Relaxed structures from a DFT study of Ge on Si's site near the interface of HfO2/SiO2 on Si(001)

They can include metastable forms and reference structures, such as a clean host or a free molecule. Learned potentials proposed many of the starting structures, and made any amorphous part.

A periodic cell (GeH4Hf33O130Si121, charge -2), relaxed in r2SCAN:
289
Lattice="10.8885 0 0 0 10.8885 0 1.0762 -0.3654 37.9438" pbc="T T T"
O 2.861 2.737 0.114
O 8.327 8.115 0.168
Si 4.041 3.86 0.298
Si 9.469 9.271 0.276
Si 1.606 1.739 0.43
Si 2.016 7.058 0.394
Si 4.113 9.39 0.44
Si 7.211 6.979 0.509
Si 7.519 1.803 0.593
Si 9.186 3.576 0.627
Si 2.834 0.059 1.624
Si 0.25 8.153 1.552
Si 8.494 0.022 1.726
Si 5.679 2.789 1.662
Si 3.038 5.468 1.73
Si 8.313 5.391 1.805
Si 5.645 8.198 1.757
Si 0.114 2.766 1.863
Si 4.275 1.388 2.988
Si 9.789 6.801 3.009
Si 1.533 9.54 3.009
Si 1.568 4.164 3.084
Si 4.348 6.812 3.143
Si 7.044 9.578 3.063
Si 9.793 1.298 3.208
Si 6.926 4.115 3.169
Si 5.635 0.036 4.386
Si 2.933 2.746 4.381
Si 8.35 2.714 4.428
Si 0.218 5.498 4.444
Si 2.915 8.199 4.383
Si 8.413 8.17 4.375
Si 5.648 5.478 4.54
Si 0.266 10.841 4.499
Si 1.614 1.379 5.795
Si 6.988 1.376 5.782
Si 4.256 4.087 5.807
Si 9.731 4.096 5.773
Si 7.064 6.845 5.811
Si 1.574 6.857 5.784
Si 9.743 9.502 5.802
Si 4.285 9.551 5.764
Si 8.366 0.007 7.098
Si 0.214 2.736 7.118
Si 5.641 2.735 7.13
Si 2.914 5.481 7.122
Si 5.663 8.2 7.125
Si 2.956 0.024 7.155
Si 8.396 5.455 7.155
Si 0.212 8.165 7.159
Si 4.315 1.389 8.521
Si 9.717 1.371 8.465
Si 1.562 4.125 8.477
Si 7.001 4.089 8.492
Si 4.293 6.821 8.482
Si 9.745 6.816 8.531
Si 1.574 9.536 8.498
Si 7.029 9.558 8.489
Si 5.695 0.029 9.849
Si 11.055 -0.009 9.81
Si 8.351 2.715 9.832
Si 2.947 2.794 9.815
Si 5.646 5.456 9.839
Si 2.955 8.187 9.841
Si 11.102 5.449 9.863
Si 8.368 8.194 9.852
Si 1.555 1.392 11.063
Si 4.311 4.114 11.249
Si 9.691 4.089 11.175
Si 1.585 6.828 11.202
Si 6.989 6.832 11.194
Si 4.357 9.541 11.184
Si 7.032 1.362 11.267
Si 9.702 9.552 11.251
Si 2.965 0.093 12.37
Si 11.052 2.66 12.419
Si 8.351 5.48 12.518
Si 5.672 2.735 12.613
Si 2.962 5.521 12.582
Si 5.68 8.188 12.603
Si 11.106 8.187 12.552
Si 8.331 -0.03 12.682
Si 1.524 4.048 13.695
Si 1.664 9.619 13.725
Si 4.275 1.323 13.897
Si 9.77 1.341 13.934
Si 9.726 6.825 13.903
Si 7.022 4.14 13.952
Si 4.249 6.934 14.021
Si 7.001 9.481 14.135
Si 2.622 2.517 15.033
Si 10.927 5.194 15.042
Si 0.554 0.194 15.144
Si 8.703 3.011 15.161
Si 5.864 5.762 15.236
Si 3.276 8.788 15.194
Si 5.088 10.408 15.202
Si 8.234 7.841 15.437
O 1.569 1.395 15.602
O 9.828 4.11 15.677
O 7.052 6.759 15.765
H 0.817 5.827 16.133
O 3.066 3.31 16.39
O 8.074 2.306 16.505
H 5.362 -0.045 16.604
O 5.135 5.303 16.627
O 11.2 10.267 16.562
O 2.491 8.664 16.678
O 8.908 8.09 16.938
Si 1.289 9.379 17.521
Si 2.594 3.383 17.928
Si 7.864 2.759 18.036
O 10.041 5.929 18.017
O 6.492 3.62 18.123
O 1.074 3.98 18.056
Si 5.285 4.701 18.096
Si 9.788 7.523 18.182
O 11.223 8.271 18.225
O 9.258 3.472 18.503
O 2.696 1.915 18.582
O 3.805 4.245 18.609
Si 10.523 4.505 18.642
O 1.971 10.274 18.695
O 7.508 1.489 18.948
O 5.816 5.775 19.206
Si 2.087 0.771 19.529
O 9.005 7.766 19.623
O 0.588 1.293 19.907
O 6.698 10.086 19.975
O 10.774 4.74 20.219
Si 7.564 0.559 20.251
O 9.156 0.264 20.467
Ge 6.384 5.16 20.744
O 2.946 0.597 20.886
O 7.923 4.438 21.024
Si 10.42 1.042 21.075
Si 9.206 8.004 21.219
Hf 6.026 8.82 21.305
O 5.24 4.014 21.426
O 7.097 1.226 21.639
O 6.429 6.713 21.552
O 10.402 8.934 21.585
O 3.321 5.759 21.68
Hf 9.77 4.478 21.829
O 10.077 2.425 21.93
O 4.177 8.24 21.905
O 9.311 6.582 22.063
O 7.887 8.612 22.063
O 2.8 3.152 22.204
Si 3.882 4.337 22.214
O 1.583 7.682 22.165
O 11.065 0.274 22.353
Si 3.051 7.183 22.386
O 5.428 10.276 22.575
Hf 3.151 1.035 22.811
Hf 0.713 9.224 23.13
O 11.317 4.839 23.171
O 2.599 9.952 23.291
Hf 7.601 6.659 23.359
Hf 6.604 0.861 23.529
O 4.922 1.961 23.566
O 1.593 1.8 23.782
O 6.478 5.016 23.804
O 3.852 4.579 23.873
Hf 10.445 1.534 23.978
O 8.423 1.997 24.009
O 8.872 4.888 23.966
O 3.373 7.198 24.061
O 5.902 7.625 24.077
Hf 4.461 9.203 24.134
Hf 1.851 3.817 24.204
O 11.488 7.826 24.67
O 10.644 10.591 24.747
Hf 10.447 6.036 24.761
O 8.764 7.477 24.803
O 6.228 10.159 24.898
Hf 7.509 3.617 25.013
Hf 5.052 5.925 24.991
O 3.725 0.343 25.053
O 10.995 3.083 25.276
O 6.587 1.687 25.542
O 1.394 5.483 25.499
Hf 4.535 2.209 25.693
O 2.711 3.024 25.942
O 5.599 4.027 25.94
Hf 2.174 7.323 26.03
O 3.727 8.777 26.037
O 6.724 6.277 26.32
O 3.781 6.033 26.525
O 8.602 9.788 26.54
O 9.802 6.005 26.632
Hf 6.794 -0.231 26.765
Hf 8.308 7.611 26.796
Hf 10.524 10.421 26.802
O 1.459 0.782 26.867
O 8.004 3.765 26.909
O 1.289 9.126 26.881
Hf 3.036 10.487 26.904
O 9.932 1.458 27.044
Hf 0.945 2.721 27.178
O 4.721 0.906 27.352
O 6.515 8.812 27.568
Hf 6.52 4.929 27.894
O 9.983 7.964 28.029
O 1.964 6.918 28.088
O 7.276 1.145 28.199
O 10.391 3.923 28.218
O 2.234 3.811 28.346
Hf 8.878 2.502 28.38
O 4.9 3.717 28.485
Hf 3.4 5.477 28.513
O 8.029 6.187 28.561
Hf 9.96 5.865 28.762
O 5.239 6.411 28.858
O 2.774 9.737 28.879
O 10.627 10.345 28.889
Hf 0.846 8.523 28.988
Hf 5.597 1.899 29.187
O 0.929 1.879 29.362
O 7.302 3.484 29.405
Hf 5.774 8.345 29.395
O 5.418 10.502 29.661
O 3.73 1.523 29.891
O 11.074 6.948 30.122
Hf 2.361 2.984 30.216
O 9.281 1.892 30.279
O 2.915 5.129 30.4
O 7.387 8.223 30.381
Hf 3.616 10.38 30.526
Hf 10.902 0.502 30.595
O 9.54 4.676 30.755
O 4.412 8.489 30.899
O 0.922 9.373 30.9
O 5.851 2.521 31.238
Hf 7.927 3.255 31.398
O 1.951 0.871 31.61
O 1.057 3.7 31.667
Si 10.577 4.513 31.976
Si 7.716 8.416 31.951
O 3.505 3.389 32.084
O 7.075 4.941 32.081
O 9.177 7.852 32.206
Hf 11.17 7.88 32.156
O 9.883 0.11 32.288
O 2.398 7.223 32.267
O 7.469 9.963 32.328
Si 4.838 2.609 32.52
Hf 2.517 5.194 32.477
O 7.806 1.717 32.627
O 11.239 5.826 32.634
O 3.209 9.848 32.705
O 6.507 7.601 32.767
Si 8.41 0.262 32.937
O 4.267 1.12 32.876
Si 2.75 0.487 33
O 4.73 5.956 32.952
Hf 4.058 7.964 32.969
O 9.761 3.603 33.079
Si 6.38 5.947 33.105
O 5.446 3.32 33.855
O 11.188 8.736 33.939
O 1.927 0.789 34.318
O 2.448 5.215 34.434
O 7.19 5.842 34.514
O 8.263 0.083 34.557
Si 9.983 3.449 34.746
O 3.416 7.632 34.821
O 11.51 2.89 35.071
O 9.255 7.475 35.238
O 3.487 2.547 35.318
O 8.782 2.522 35.259
O 9.638 4.926 35.289
Si 5.114 2.807 35.391
Si 10.75 8.152 35.376
O 6.197 1.575 35.525
Si 1.958 1.962 35.457
Si 8.483 6.071 35.492
Si 2.444 6.468 35.46
Si 7.811 1.252 35.584
O 11.819 6.988 35.717
O 5.441 3.816 36.625
O 10.81 9.231 36.612
O 1.869 1.269 36.912
O 2.866 5.906 36.919
O 7.859 6.005 36.983
O 8.159 0.793 37.076
H 10.733 3.626 37.23
H 5.838 9.598 37.169
O 4.111 7.891 37.882

A periodic cell (GeH4Hf33O130Si121), relaxed in r2SCAN:
289
Lattice="10.8885 0 0 0 10.8885 0 1.0762 -0.3654 37.9438" pbc="T T T"
O 2.836 2.746 0.129
O 8.297 8.132 0.171
Si 9.46 9.269 0.232
Si 4.029 3.857 0.264
Si 2.002 7.054 0.347
Si 1.584 1.737 0.406
Si 4.089 9.403 0.411
Si 7.508 1.803 0.545
Si 7.196 6.975 0.473
Si 9.174 3.594 0.587
Si 0.236 8.156 1.524
Si 2.817 0.068 1.616
Si 5.669 2.789 1.636
Si 8.485 0.031 1.698
Si 3.027 5.477 1.703
Si 5.625 8.206 1.727
Si 0.092 2.781 1.841
Si 8.302 5.401 1.789
Si 4.259 1.404 2.976
Si 9.771 6.82 2.994
Si 1.51 9.551 2.996
Si 7.021 9.597 3.036
Si 6.911 4.125 3.149
Si 1.548 4.184 3.063
Si 4.327 6.828 3.124
Si 9.766 1.321 3.191
Si 5.618 0.057 4.386
Si 8.331 2.739 4.446
Si 2.916 2.771 4.38
Si 0.202 5.522 4.442
Si 2.897 8.219 4.39
Si 8.39 8.198 4.37
Si 0.241 -0.021 4.497
Si 5.633 5.495 4.533
Si 1.588 1.411 5.798
Si 6.956 1.404 5.796
Si 4.234 4.121 5.813
Si 9.712 4.134 5.786
Si 1.546 6.886 5.796
Si 7.039 6.874 5.811
Si 9.713 9.537 5.806
Si 4.265 9.583 5.773
Si 8.343 0.045 7.128
Si 11.083 2.775 7.147
Si 2.893 5.517 7.149
Si 2.932 0.064 7.182
Si 5.609 2.772 7.168
Si 8.373 5.5 7.186
Si 5.644 8.235 7.15
Si 11.073 8.207 7.187
Si 9.693 1.414 8.498
Si 6.975 4.135 8.526
Si 1.539 4.169 8.512
Si 4.269 6.864 8.511
Si 1.543 9.586 8.533
Si 7 9.607 8.522
Si 4.275 1.434 8.57
Si 9.717 6.867 8.574
Si 11.032 0.05 9.873
Si 5.671 0.081 9.906
Si 2.899 2.841 9.893
Si 8.331 2.764 9.884
Si 5.615 5.503 9.889
Si 11.085 5.501 9.916
Si 2.931 8.239 9.888
Si 8.341 8.261 9.913
Si 1.493 1.459 11.169
Si 9.678 4.137 11.232
Si 6.95 6.896 11.237
Si 4.319 9.604 11.243
Si 7.005 1.424 11.328
Si 4.273 4.172 11.313
Si 1.566 6.886 11.26
Si 9.675 9.63 11.323
Si 2.94 0.168 12.458
Si 10.984 2.725 12.579
Si 8.33 5.548 12.551
Si 11.095 8.262 12.61
Si 5.643 2.796 12.685
Si 2.926 5.577 12.673
Si 5.642 8.241 12.677
Si 8.311 0.069 12.785
Si 1.499 4.11 13.823
Si 1.619 9.716 13.804
Si 9.71 6.886 13.926
Si 4.251 1.398 13.997
Si 6.99 4.239 13.983
Si 4.216 6.988 14.119
Si 9.659 1.458 14.157
Si 6.965 9.558 14.187
Si 10.887 5.283 15.138
Si 0.522 0.303 15.249
Si 2.629 2.611 15.194
Si 5.866 5.829 15.323
Si 3.232 8.853 15.269
Si 5.062 10.47 15.292
Si 8.552 3.191 15.395
Si 8.234 7.925 15.449
O 1.566 1.476 15.717
O 9.771 4.234 15.795
O 7.052 6.856 15.79
H 0.791 5.966 16.185
O 3.123 3.4 16.527
O 11.167 10.33 16.624
H 5.348 0.004 16.694
O 5.287 5.275 16.728
O 2.444 8.705 16.733
O 7.725 2.811 16.762
O 8.967 8.162 16.912
Si 1.285 9.481 17.591
O 10.092 6.003 18.038
Si 2.68 3.594 18.073
O 1.111 4.101 18.103
Si 9.809 7.589 18.179
Si 5.296 5.233 18.34
O 11.207 8.398 18.331
Si 7.715 3.087 18.375
O 2.053 10.448 18.636
O 9.263 3.574 18.665
O 3.818 4.593 18.713
Si 10.558 4.591 18.712
O 2.779 2.155 18.801
O 6.572 4.238 18.769
O 5.504 6.718 19.014
O 7.299 1.696 19.112
Si 2.104 0.901 19.565
O 8.901 7.767 19.553
O 11.439 1.311 19.846
O 6.686 9.955 19.884
Si 7.458 0.486 20.228
O 10.839 4.841 20.274
O 9.096 0.314 20.359
Hf 6.038 8.061 20.433
O 2.873 0.615 20.94
Si 10.389 1.012 21.014
Si 9.107 7.895 21.162
O 5.011 3.758 21.343
O 8.008 3.844 21.322
O 6.544 6.269 21.388
O 3.306 5.756 21.513
Ge 6.508 4.55 21.623
O 7.034 1.031 21.684
O 4.447 8.154 21.678
O 10.245 8.825 21.661
O 7.655 8.336 21.838
O 10.179 2.376 21.944
Hf 9.877 4.417 21.874
O 1.748 7.874 21.881
O 9.256 6.452 21.958
Si 3.693 4.308 22.117
O 2.613 3.14 22.204
Si 3.155 7.23 22.171
O 11.022 0.187 22.272
O 4.952 10.63 22.713
Hf 3.246 0.965 22.849
Hf 0.736 9.185 23.044
O 11.341 4.823 23.21
Hf 7.623 6.726 23.329
O 2.586 9.921 23.4
Hf 6.444 0.831 23.544
O 6.483 4.865 23.468
O 4.916 2.131 23.725
O 1.602 1.701 23.846
O 3.772 4.628 23.75
Hf 10.478 1.453 23.93
O 3.404 7.212 23.852
O 8.434 1.957 24.005
O 8.856 4.896 23.987
O 5.906 7.509 24.027
Hf 4.533 9.159 24.003
Hf 1.857 3.719 24.221
O 11.541 7.735 24.527
O 10.643 10.51 24.701
Hf 10.465 5.981 24.774
O 8.823 7.475 24.755
O 6.303 10.033 24.789
Hf 7.587 3.531 24.944
Hf 5.03 5.835 24.873
O 3.765 0.423 25.157
O 10.986 3.055 25.265
O 1.415 5.449 25.52
O 6.608 1.564 25.613
O 5.67 4.014 25.726
Hf 4.61 2.194 25.936
O 2.749 3.002 25.937
Hf 2.197 7.312 25.895
O 3.735 8.743 25.904
O 6.804 6.136 26.143
O 3.824 6.016 26.414
O 8.616 9.694 26.525
O 9.795 5.947 26.624
Hf 10.529 10.377 26.745
Hf 6.802 10.568 26.706
Hf 8.309 7.54 26.762
O 1.267 9.044 26.805
Hf 3.039 10.403 26.839
O 1.473 0.724 26.853
O 8.029 3.645 26.855
O 9.952 1.405 27.003
Hf 0.95 2.659 27.147
O 4.806 0.608 27.407
O 6.493 8.692 27.516
Hf 6.518 4.787 27.746
O 5.049 3.231 28.016
O 1.981 6.898 28.004
O 9.945 7.873 28.045
O 7.362 0.962 28.206
O 10.399 3.859 28.203
O 2.295 3.73 28.314
Hf 8.889 2.411 28.357
Hf 3.304 5.474 28.424
O 7.974 6.085 28.48
Hf 9.916 5.79 28.755
O 5.221 6.206 28.755
O 2.777 9.636 28.821
O 10.634 10.281 28.845
Hf 0.828 8.46 28.94
Hf 5.671 1.663 29.191
O 0.944 1.816 29.334
Hf 5.769 8.186 29.343
O 7.284 3.382 29.356
O 5.449 10.362 29.709
O 3.756 1.416 29.861
O 11.109 6.86 30.076
Hf 2.392 2.892 30.186
O 9.3 1.841 30.26
O 3.003 5.044 30.335
O 7.368 8.099 30.348
Hf 3.605 10.264 30.476
Hf 10.912 0.435 30.561
O 9.523 4.631 30.722
O 4.381 8.339 30.818
O 0.934 9.304 30.854
O 5.842 2.463 31.205
Hf 7.917 3.195 31.353
O 1.961 0.806 31.584
O 1.066 3.671 31.588
Si 10.58 4.461 31.927
Si 7.717 8.341 31.909
O 3.494 3.311 32.068
O 7.084 4.878 32.058
Hf 11.176 7.813 32.113
O 2.4 7.155 32.229
O 9.183 7.783 32.155
O 9.889 0.045 32.253
O 7.481 9.892 32.273
Hf 2.524 5.133 32.426
Si 4.841 2.547 32.497
O 7.805 1.653 32.581
O 11.239 5.766 32.602
O 3.241 9.783 32.647
O 6.507 7.538 32.742
Si 8.412 0.197 32.892
O 4.284 1.064 32.884
O 4.735 5.886 32.92
Hf 4.073 7.891 32.917
Si 2.773 0.421 32.967
O 9.782 3.539 33.034
Si 6.384 5.882 33.079
O 5.448 3.277 33.825
O 11.195 8.678 33.896
O 1.953 0.72 34.294
O 2.448 5.168 34.389
O 8.25 0.029 34.518
O 7.191 5.787 34.493
Si 9.993 3.396 34.696
O 3.425 7.582 34.773
O 11.516 2.832 35.039
O 8.793 2.47 35.215
O 9.263 7.426 35.214
O 3.491 2.5 35.309
O 9.643 4.871 35.252
Si 10.757 8.105 35.334
Si 1.964 1.906 35.418
Si 5.116 2.766 35.358
Si 2.45 6.424 35.409
Si 7.814 1.209 35.535
O 6.202 1.541 35.507
Si 8.493 6.019 35.455
O 11.831 6.951 35.697
O 5.434 3.782 36.597
O 10.806 9.194 36.571
O 1.863 1.24 36.894
O 2.881 5.886 36.884
O 8.165 0.771 37.042
O 7.876 5.971 36.959
H 5.813 9.621 37.148
H 10.738 3.65 37.201
O 4.084 7.907 37.863

A periodic cell (GeH4Hf33O130Si121), relaxed in r2SCAN:
289
Lattice="10.8885 0 0 0 10.8885 0 1.0762 -0.3654 37.9438" pbc="T T T"
O 2.855 2.739 0.134
O 8.317 8.123 0.185
Si 4.037 3.862 0.276
Si 9.464 9.275 0.251
Si 1.594 1.741 0.409
Si 2.006 7.053 0.365
Si 4.103 9.394 0.403
Si 7.202 6.979 0.484
Si 7.515 1.805 0.557
Si 9.185 3.587 0.591
Si 0.244 8.154 1.53
Si 2.828 0.059 1.601
Si 5.677 2.787 1.641
Si 8.488 0.028 1.703
Si 3.032 5.471 1.71
Si 5.634 8.204 1.729
Si 0.103 2.774 1.843
Si 8.31 5.393 1.784
Si 4.272 1.386 2.964
Si 9.785 6.803 2.986
Si 1.53 9.539 2.986
Si 7.034 9.582 3.034
Si 6.928 4.112 3.146
Si 1.562 4.168 3.06
Si 4.344 6.814 3.118
Si 9.784 1.305 3.184
Si 5.629 0.036 4.372
Si 2.929 2.747 4.365
Si 8.348 2.716 4.43
Si 0.214 5.5 4.43
Si 2.912 8.199 4.375
Si 8.403 8.176 4.357
Si 0.257 -0.043 4.482
Si 5.646 5.476 4.522
Si 1.605 1.382 5.778
Si 6.978 1.374 5.772
Si 4.25 4.091 5.79
Si 9.731 4.102 5.766
Si 7.057 6.846 5.794
Si 1.566 6.857 5.773
Si 9.733 9.508 5.785
Si 4.283 9.553 5.754
Si 8.359 0.008 7.103
Si 0.211 2.737 7.122
Si 5.632 2.74 7.131
Si 2.908 5.481 7.124
Si 5.659 8.2 7.127
Si 2.948 0.027 7.152
Si 8.39 5.46 7.155
Si 0.202 8.17 7.155
Si 4.308 1.391 8.518
Si 9.713 1.371 8.468
Si 1.559 4.125 8.481
Si 6.995 4.093 8.491
Si 4.29 6.82 8.484
Si 9.74 6.82 8.531
Si 1.565 9.54 8.495
Si 7.023 9.559 8.493
Si 11.051 -0.009 9.828
Si 8.343 2.716 9.845
Si 2.944 2.794 9.833
Si 5.688 0.034 9.86
Si 5.642 5.457 9.855
Si 11.096 5.453 9.875
Si 2.945 8.189 9.851
Si 8.363 8.194 9.87
Si 1.55 1.394 11.079
Si 9.684 4.093 11.187
Si 1.577 6.83 11.214
Si 6.982 6.834 11.213
Si 4.346 9.549 11.193
Si 7.022 1.365 11.281
Si 4.307 4.116 11.265
Si 9.699 9.551 11.268
Si 2.958 0.095 12.402
Si 11.046 2.667 12.446
Si 5.668 2.735 12.643
Si 2.955 5.524 12.604
Si 8.343 5.482 12.553
Si 5.672 8.197 12.627
Si 11.102 8.185 12.578
Si 8.321 -0.026 12.704
Si 1.52 4.052 13.72
Si 1.658 9.618 13.75
Si 4.274 1.321 13.929
Si 9.724 6.828 13.933
Si 9.764 1.341 13.953
Si 7.014 4.139 13.986
Si 4.243 6.934 14.041
Si 6.992 9.489 14.162
Si 2.618 2.521 15.066
Si 10.928 5.198 15.08
Si 0.545 0.192 15.173
Si 8.698 3.004 15.195
Si 3.268 8.784 15.229
Si 5.085 10.411 15.246
Si 5.851 5.765 15.271
Si 8.228 7.848 15.469
O 1.562 1.394 15.612
O 9.825 4.108 15.685
O 7.045 6.764 15.773
H 0.823 5.831 16.163
O 3.053 3.323 16.409
O 8.08 2.285 16.525
H 5.358 -0.041 16.646
O 5.103 5.329 16.649
O 11.19 10.258 16.576
O 2.478 8.66 16.696
O 8.9 8.099 16.956
Si 1.276 9.375 17.549
Si 2.579 3.39 17.953
O 10.024 5.929 18.015
Si 7.85 2.762 18.055
O 6.478 3.625 18.082
O 1.058 3.987 18.061
Si 5.272 4.705 18.115
Si 9.775 7.521 18.208
O 11.213 8.264 18.24
O 9.245 3.478 18.508
O 2.681 1.915 18.583
O 3.794 4.248 18.628
Si 10.509 4.51 18.659
O 1.964 10.276 18.704
O 7.478 1.502 18.966
O 5.82 5.771 19.216
Si 2.073 0.776 19.539
O 8.988 7.768 19.636
O 0.572 1.296 19.906
O 6.682 10.094 19.986
O 10.766 4.753 20.227
Si 7.546 0.567 20.268
O 9.139 0.277 20.474
Ge 6.38 5.168 20.763
O 2.937 0.597 20.888
O 7.918 4.441 21.026
Si 10.407 1.049 21.081
Si 9.194 8.014 21.232
Hf 6.017 8.831 21.321
O 5.232 4.017 21.427
O 6.426 6.726 21.556
O 10.395 8.945 21.58
O 7.076 1.234 21.654
O 3.314 5.767 21.67
Hf 9.76 4.484 21.84
O 10.069 2.432 21.936
O 4.171 8.247 21.916
O 9.301 6.591 22.071
O 7.878 8.627 22.078
O 2.793 3.153 22.203
Si 3.87 4.344 22.209
O 1.575 7.689 22.161
O 11.061 0.281 22.353
Si 3.041 7.186 22.384
O 5.394 10.299 22.587
Hf 3.14 1.034 22.809
Hf 0.705 9.226 23.131
O 11.314 4.847 23.172
O 2.59 9.957 23.302
Hf 7.596 6.667 23.369
Hf 6.577 0.869 23.541
O 4.892 1.968 23.594
O 1.593 1.802 23.784
O 6.477 5.02 23.795
O 3.837 4.593 23.865
Hf 10.439 1.536 23.981
O 8.413 1.995 24.015
O 8.87 4.89 23.967
O 3.364 7.201 24.06
O 5.894 7.63 24.082
Hf 4.453 9.198 24.136
Hf 1.844 3.825 24.201
O 11.485 7.825 24.67
O 10.632 10.591 24.743
Hf 10.444 6.038 24.765
O 8.763 7.477 24.811
O 6.23 10.16 24.895
Hf 7.512 3.622 25.012
Hf 5.046 5.921 24.985
O 3.721 0.343 25.069
O 10.994 3.085 25.274
O 1.39 5.481 25.503
O 6.582 1.681 25.552
Hf 4.546 2.206 25.732
O 2.721 3.015 25.926
O 5.597 4.02 25.921
Hf 2.173 7.32 26.023
O 3.723 8.781 26.038
O 6.724 6.264 26.316
O 3.78 6.029 26.519
O 8.604 9.775 26.542
O 9.792 5.995 26.633
Hf 6.818 -0.241 26.763
Hf 8.305 7.595 26.801
Hf 10.525 10.42 26.798
O 1.454 0.778 26.855
O 8 3.757 26.91
O 1.286 9.12 26.878
Hf 3.022 10.479 26.91
O 9.925 1.453 27.037
Hf 0.94 2.718 27.173
O 4.697 0.89 27.36
O 6.493 8.816 27.56
Hf 6.517 4.918 27.892
O 9.978 7.949 28.034
O 1.965 6.913 28.085
O 7.267 1.134 28.198
O 10.388 3.914 28.216
O 2.238 3.798 28.335
Hf 8.876 2.494 28.381
O 4.91 3.666 28.442
Hf 3.387 5.472 28.501
O 8.022 6.177 28.561
Hf 9.954 5.854 28.767
O 5.233 6.388 28.854
O 2.774 9.728 28.874
O 10.623 10.336 28.882
Hf 0.841 8.514 28.985
Hf 5.599 1.882 29.207
O 0.926 1.869 29.352
O 7.299 3.472 29.407
Hf 5.765 8.33 29.392
O 5.412 10.489 29.667
O 3.729 1.512 29.901
O 11.077 6.936 30.121
Hf 2.356 2.971 30.211
O 9.278 1.885 30.278
O 2.922 5.111 30.391
O 7.381 8.211 30.37
Hf 3.609 10.368 30.526
Hf 10.899 0.492 30.59
O 9.534 4.673 30.747
O 4.404 8.474 30.892
O 0.922 9.365 30.892
O 5.848 2.509 31.24
Hf 7.926 3.248 31.397
O 1.944 0.864 31.609
O 1.052 3.697 31.656
Si 7.71 8.407 31.94
Si 10.574 4.511 31.965
O 3.496 3.378 32.083
O 7.07 4.931 32.076
Hf 11.164 7.871 32.143
O 9.171 7.845 32.202
O 9.878 0.095 32.281
O 2.393 7.215 32.261
O 7.46 9.954 32.315
Si 4.83 2.599 32.516
Hf 2.513 5.188 32.464
O 7.804 1.71 32.629
O 11.232 5.819 32.632
O 3.206 9.839 32.702
O 6.499 7.592 32.756
Si 8.405 0.249 32.923
O 4.261 1.114 32.886
O 4.722 5.946 32.947
Si 2.744 0.477 32.996
Hf 4.054 7.956 32.959
O 9.755 3.596 33.066
Si 6.372 5.94 33.092
O 5.44 3.315 33.849
O 11.193 8.726 33.931
O 1.921 0.78 34.316
O 2.434 5.202 34.426
O 8.257 0.069 34.547
O 7.181 5.838 34.506
Si 9.976 3.442 34.727
O 3.41 7.622 34.817
O 11.501 2.886 35.065
O 9.252 7.47 35.239
O 3.481 2.542 35.327
O 8.779 2.516 35.256
O 9.633 4.918 35.28
Si 1.949 1.96 35.44
Si 5.108 2.8 35.376
Si 2.436 6.458 35.441
Si 10.749 8.143 35.36
O 6.191 1.571 35.526
Si 8.48 6.064 35.47
Si 7.805 1.245 35.558
O 11.817 6.986 35.73
O 5.434 3.811 36.615
O 10.801 9.23 36.598
O 1.855 1.274 36.906
O 2.863 5.891 36.906
O 7.858 5.999 36.97
O 8.154 0.785 37.057
H 5.827 9.599 37.135
H 10.748 3.647 37.207
O 4.096 7.893 37.873
